With PBEsol+D3(BJ), we obtain for Se3Cl2 (P21/c) (remark: doubtful) a hole mass (harmonic mean over directions) of 1.288 m_e.
Calculations on Hf2O8SiSn (I-4m2) (under biaxial strain of +3% in the (001) plane) with DFT-LDA yield a hole mass (harmonic mean over directions) of 2.843 m_e, an energy relative to the unstrained cell of 23.55 meV/atom and a mean in-plane stress, positive in tension of 10.18 GPa.
Calculations on Ge5N8Sn (Pm) with DFT (PBE) (remark: doubtful) yield a hole mass (harmonic mean over directions) of 8.713 m_e.
Calculations on Ba3O9SnTi2 (P4/mmm) with r2SCAN meta-GGA (remark: doubtful) yield a hole mass (harmonic mean over directions) of 1.386 m_e.
Calculations on In3O6Sc (P-3m1) with DFT (PBE) (remark: doubtful) yield a hole mass (harmonic mean over directions) of 2.496 m_e.
With DFT (PBEsol), we obtain for AlGaP2 (Pmn21) (fixed GaAlAs2 cell) a hole mass (harmonic mean over directions) of 0.225 m_e.
Calculations on H2MgO5Te (C2/c) with DFT (PBEsol) yield a hole mass (harmonic mean over directions) of 2.682 m_e, a shear modulus (Hill average) of 24.13 GPa, a Young's modulus (Hill average) of 60.57 GPa, a Poisson's ratio (Hill average) of 0.255 and a longitudinal speed of sound in a polycrystal of 4.481 km/s.
Calculations on AlCs2H6Li (Fm-3m) with DFT (PBEsol) yield a hole mass (harmonic mean over directions) of 0.736 m_e, a shear modulus (Hill average) of 9.46 GPa, a Young's modulus (Hill average) of 25.51 GPa, an elastic constant C11 of 28.34 GPa and an elastic constant C12 of 27.93 GPa.
Calculations on Mg5Se2Te3 (C2/m) with r2SCAN meta-GGA (remark: doubtful) yield a hole mass (harmonic mean over directions) of 0.384 m_e.
With DFT (PBE), we obtain for Al3GaAs4 (P-43m) (+1.5% biaxial strain in the (111) plane) a hole mass (harmonic mean over directions) of 0.170 m_e, an energy relative to the unstrained cell of 4.800 meV/atom and a mean in-plane stress, positive in tension of 2.140 GPa.
With DFT (PBE), we obtain for Be3Mg3S8Zn2 (C2/m) (under 2 GPa pressure) a hole mass (harmonic mean over directions) of 0.715 m_e.
Calculations on InN4Sc3 (R-3m) (+1.2% uniaxial deformation along [1-100]) with DFT (PBE) yield a hole mass (harmonic mean over directions) of 0.404 m_e, an energy relative to the unstrained cell of 1.667 meV/atom and a uniaxial stress, positive in tension of 3.890 GPa.
With revTPSS, we obtain for C2CdMgS6 (R-3) (under biaxial strain of -0.5% in the (0001) plane) a hole mass (harmonic mean over directions) of 1.115 m_e.
With TPSS, we obtain for InN2Y (R3m) (remark: doubtful) a hole mass (harmonic mean over directions) of 0.828 m_e.
With DFT (PBEsol), we obtain for CaHfO6SrZr (F-43m) (under 6 GPa pressure) (remark: doubtful) a hole mass (harmonic mean over directions) of 1.206 m_e.
With r2SCAN meta-GGA, we obtain for HfTi3O8 (P2) (+3% biaxial strain in the (001) plane, other dimensions held) a hole mass (harmonic mean over directions) of 1.670 m_e and a mean in-plane stress, positive in tension of 12.76 GPa.